Computed values

## KLuO2 (R-3m), neutral antisite Lu on the K sublattice, 28-atom cell
TM results
remark: doubtful: the moment doesn't fit the electron count, so bands are partly filled on this k-mesh
total spin magnetic moment of the cell: 1.458 Bohr magnetons
largest single-site spin moment (m_max): 0.521 Bohr magnetons

## Ga4BP5 (R3m), neutral B vacancy, 40-atom cell
TM results
remark: doubtful: the moment doesn't fit the electron count, so bands are partly filled on this k-mesh
total spin magnetic moment of the cell: 0.556 Bohr magnetons
largest single-site spin moment (m_max): 0.063 Bohr magnetons

## hexagonal yttrium indium oxide (P6_3cm), P dopant on an O site (site 3 of 4), 1 in 18
DFT-LDA results
total spin magnetic moment of the cell: 1.001 Bohr magnetons
largest single-site spin moment (m_max): 0.298 Bohr magnetons

## orthorhombic perovskite scandium aluminate, Ta dopant on an Al site, 1 in 8
v2-sregTM results
total spin magnetic moment of the cell: 1.997 Bohr magnetons

## InAl4AsSb4 (R3m), neutral missing Sb atom (site 2 of 4), 70-atom cell
DFT-LDA results
remark: doubtful
total spin magnetic moment of the cell: 0.256 Bohr magnetons
largest single-site spin moment (m_max): 0.052 Bohr magnetons

## Ba3NiO4 (R-3c)
r2SCAN+rVV10 results
total spin magnetic moment of the cell: 8 Bohr magnetons
largest single-site spin moment (m_max): 1.377 Bohr magnetons

## pyrite-type MgSe2 (Pa-3), I substituting for Se, 1 in 16
r2SCAN meta-GGA results
total spin magnetic moment of the cell: 0.999 Bohr magnetons
largest single-site spin moment (m_max): 0.397 Bohr magnetons

## Ca4LuB3O10 (Cm), Si dopant on a B site (site 2 of 2), 1 in 6
TM results
total spin magnetic moment of the cell: 1 Bohr magnetons
largest single-site spin moment (m_max): 0.189 Bohr magnetons

## YSiTe3, neutral missing Y atom in a sheet, 40-atom cell
r2SCAN meta-GGA results
total spin magnetic moment of the cell: 3 Bohr magnetons
largest single-site spin moment (m_max): 0.204 Bohr magnetons

## KO2Cl (Cmcm), Te dopant on a Cl site, 1 in 8
r2SCAN meta-GGA results
total spin magnetic moment of the cell: 1 Bohr magnetons

## TiV2MoO6 (R3), Ta dopant on a Ti site, 1 in 4
r2SCAN+rVV10 results
remark: doubtful
total spin magnetic moment of the cell: 9 Bohr magnetons
largest single-site spin moment (m_max): 2.171 Bohr magnetons

## beta-yttrium disilicate, Ca dopant on an Y site, 1 in 6
r2SCAN+D3(BJ)-ATM results
total spin magnetic moment of the cell: 1 Bohr magnetons
largest single-site spin moment (m_max): 0.248 Bohr magnetons

## BaCu3O4 (Cmmm), Co dopant on a Cu site (site 2 of 2), 1 in 12
r2SCAN meta-GGA results
total spin magnetic moment of the cell: 5.994 Bohr magnetons
largest single-site spin moment (m_max): 2.330 Bohr magnetons

## Hg3S2F2 (I2_13), O dopant on a F site, 12.5% O
PBEsol+D3 results
total spin magnetic moment of the cell: 1 Bohr magnetons
largest single-site spin moment (m_max): 0.510 Bohr magnetons

## Cs3ReO4 (Imm2), As dopant on an O site (5-fold site), 25% As
r2SCAN meta-GGA results
total spin magnetic moment of the cell: 1 Bohr magnetons
largest single-site spin moment (m_max): 0.678 Bohr magnetons

## hafnium oxide (P4_2/nmc), vanadium dopant on a Hf site, 12.5% V
vdW-DF-cx results
total spin magnetic moment of the cell: 1 Bohr magnetons
largest single-site spin moment (m_max): 0.935 Bohr magnetons

## Ca2SeTe (P4/mmm), neutral missing Ca atom (next to 2 Se and 4 Te), 32-atom cell
r2SCAN meta-GGA results
remark: doubtful
total spin magnetic moment of the cell: 0.249 Bohr magnetons
largest single-site spin moment (m_max): 0.030 Bohr magnetons

## BaH2Cu3V2O10 (C2/m), neutral Cu vacancy (2-fold site), 36-atom cell
r2SCAN+D3(BJ)-ATM results
remark: not the ground state
total spin magnetic moment of the cell: 7 Bohr magnetons
largest single-site spin moment (m_max): 0.885 Bohr magnetons

## Mg3CdZn2S6 (R3m), neutral missing Mg atom (site 2 of 3), 48-atom cell
DFT (PBEsol) results
remark: doubtful: the moment doesn't fit the electron count, so bands are partly filled on this k-mesh
total spin magnetic moment of the cell: 1.556 Bohr magnetons
largest single-site spin moment (m_max): 0.284 Bohr magnetons

## ZrMnGa5 (P4/mmm), Pb dopant on a Ga site (12-fold site), 1 in 20
SOGGA11 results
remark: doubtful
total spin magnetic moment of the cell: 0.001 Bohr magnetons

## BaH5O3Br (P4/nmm), S dopant on a Br site, 1 in 4
r2SCAN+D4 results
total spin magnetic moment of the cell: 1 Bohr magnetons
largest single-site spin moment (m_max): 0.862 Bohr magnetons

## Ga2Al4As5Sb (R3), Ge dopant on an Al site (next to 4 As), 1 in 16
r2SCAN+D3(BJ)-ATM results
remark: doubtful
total spin magnetic moment of the cell: 0.480 Bohr magnetons
largest single-site spin moment (m_max): 0.062 Bohr magnetons

## RbZn2BO3Br2 (R32), Ga dopant on a Zn site, 1 in 8
DFT (PBEsol) results
total spin magnetic moment of the cell: 1 Bohr magnetons

## gallium(II) sulfide (R-3m), Ru dopant on a Ga site, 1 in 14
TASK results
total spin magnetic moment of the cell: 1 Bohr magnetons
largest single-site spin moment (m_max): 0.686 Bohr magnetons